Simulation summary

Task: estimate the r2SCAN+rVV10 result for glassy 69.3SnO₂·30.7In₂O₃ (remark: a learned potential made the glass).
Answer: density 6.723 g/cm³, Young's modulus 125.377 GPa, mean coordination of the cations 5.866, mean bond length 2.112 Å and formation energy -1.778 eV/atom

Task: estimate the r2SCAN+rVV10 result for glassy Si₀.₈Al₀.₂O₀.₇₉₇N₀.₇₃₅ (remark: a learned potential made the glass).
Answer: electronic dielectric constant 3.18 and static dielectric constant 6.87